Simulation summary

1. tetragonal Co2CuAl in #123: EAM (force field) lowest optical phonon frequency at Γ (imaginary shown as negative) 161.3 1/cm
2. rhombohedral SbInF6 in #148: PET-MAD-S 1.6 (machine-learned potential) lowest optical phonon frequency at Γ (imaginary shown as negative) 91.67 1/cm
3. tetragonal SnCd3SSe3 in #107: MACE-MPA-0 (machine-learned potential) lowest optical phonon frequency at Γ (imaginary shown as negative) 21.97 1/cm
4. TiTaCo3Ag in R3m: EAM (force field) lowest optical phonon frequency at Γ (imaginary shown as negative) -40.39 1/cm
5. orthorhombic TaNbW2 in #47: DFT-PBEsol lowest optical phonon frequency at Γ (imaginary shown as negative) 143.3 1/cm
6. L12 TiPd3 in Pm-3m, +2.4% biaxial strain in the (111) plane, other dimensions held: MEAM (force field) lowest optical phonon frequency at Γ (imaginary shown as negative) 113.5 1/cm
7. cubic RuAu7 in #225: PET-OMat-S (machine-learned potential) lowest optical phonon frequency at Γ (imaginary shown as negative) 51.22 1/cm
8. C20H8N2S4 in P21, at 6 GPa: r2SCAN+D3(BJ) lowest optical phonon frequency at Γ (imaginary shown as negative) 23.34 1/cm
9. orthorhombic Nb3BC3 in #44: PET-OMat-S (machine-learned potential) lowest optical phonon frequency at Γ (imaginary shown as negative) 92.86 1/cm
10. tetragonal La2BiAlO6 in #87: MACE-MPA-0+D3(BJ) (machine-learned potential) lowest optical phonon frequency at Γ (imaginary shown as negative) -174.3 1/cm
11. rhombohedral Fe4CoSi2 in #166: MACE-MPA-0 (machine-learned potential) lowest optical phonon frequency at Γ (imaginary shown as negative) 132.1 1/cm
12. hexagonal YAu3B2 in #191: vdW-DF2 lowest optical phonon frequency at Γ (imaginary shown as negative) -45.07 1/cm
13. rhombohedral Au3NbSe3Te in #160: DFT-PBEsol lowest optical phonon frequency at Γ (imaginary shown as negative) 35.64 1/cm, E_onset (α = 10 μm⁻¹) 1.630 eV, reflectance at 589 nm 44.20 %, 589 nm refractive index 4.369, k (589 nm) 1.579, 193 nm refractive index 2.276
14. rhombohedral NaNCO in #160, at 4 GPa: CHGNet 0.3.0 (machine-learned potential) lowest optical phonon frequency at Γ (imaginary shown as negative) 151.8 1/cm
15. tetragonal PdGe3P4 in #121: SevenNet-l3i5 (machine-learned potential) lowest optical phonon frequency at Γ (imaginary shown as negative) 55.70 1/cm
16. orthorhombic PbSnCdTe3 in #44: PET-OMat-S (machine-learned potential) lowest optical phonon frequency at Γ (imaginary shown as negative) -39.79 1/cm
17. monoclinic C16H8Br2P2O2 in #14: HSE06+D3 (remark: doubtful: the cells may differ in a second way, such as a distortion that only some of them made, so their differences needn't come from the stated change) lowest optical phonon frequency at Γ (imaginary shown as negative) -95.70 1/cm
18. Ag2ClI in P3m1, +1.5% uniaxial strain along [11-20]: DFT-PBEsol lowest optical phonon frequency at Γ (imaginary shown as negative) 15.39 1/cm
19. Ba2HgAs2 in Cmc21: PET-OMat-S (machine-learned potential) lowest optical phonon frequency at Γ (imaginary shown as negative) 34.51 1/cm
20. tetragonal Ca4Sn3O10 in #139: SevenNet-0 (machine-learned potential) lowest optical phonon frequency at Γ (imaginary shown as negative) -124.1 1/cm
21. BaGe3Te4 in Pm: PET-OMat-S (machine-learned potential) lowest optical phonon frequency at Γ (imaginary shown as negative) 25.02 1/cm
22. triclinic Cu2ZnSiS2Se2 in #1: PET-OMat-S (machine-learned potential) lowest optical phonon frequency at Γ (imaginary shown as negative) 63.61 1/cm
23. In2GaPSb2 in I-4m2: MACE-MPA-0 (machine-learned potential) lowest optical phonon frequency at Γ (imaginary shown as negative) 51.31 1/cm
24. tetragonal BaSb2Nb2O9 in #139: MACE-MPA-0+D3(BJ) (machine-learned potential) lowest optical phonon frequency at Γ (imaginary shown as negative) -118.0 1/cm
25. ThCr2Si2-type BaPd2As2: DFT (r2SCAN) lowest optical phonon frequency at Γ (imaginary shown as negative) -37.72 1/cm
26. CoAgAl5 in R3m: PET-OMat-S (machine-learned potential) lowest optical phonon frequency at Γ (imaginary shown as negative) 52.10 1/cm
27. trigonal Ca2Al2Se3Te2 in #164: rev-vdW-DF2 lowest optical phonon frequency at Γ (imaginary shown as negative) 29.96 1/cm
28. tetragonal MgTiZn in #129: PET-OMat-S (machine-learned potential) lowest optical phonon frequency at Γ (imaginary shown as negative) 103.4 1/cm
29. orthorhombic Ag2GeSSe2 in #36: PET-OMAD-S (machine-learned potential) lowest optical phonon frequency at Γ (imaginary shown as negative) 28.16 1/cm
30. Ti4HfSiN2 in P-6m2: PET-OMat-S (machine-learned potential) lowest optical phonon frequency at Γ (imaginary shown as negative) 36.09 1/cm
31. Li2CdSiS2Te2 in C2: DFT-PBEsol lowest optical phonon frequency at Γ (imaginary shown as negative) 52.06 1/cm
32. tetragonal BaAl4 in #139, +1.5% biaxial strain in the (001) plane, other dimensions held: PET-OMAD-S (machine-learned potential) lowest optical phonon frequency at Γ (imaginary shown as negative) 66.42 1/cm